Computed values

Crystal & System & Method & Remark & Bader charge of that N [e] \\
\hline
substitutional N on the O site in amorphous Ga-Zn-O (Ga:Zn = 1:2) & 0 charge state, N coordinated by two Ga (1.89, 1.94 Å) and one Zn (1.95 Å) & DFT-r2SCAN & a learned potential made the glass & -1.15 \\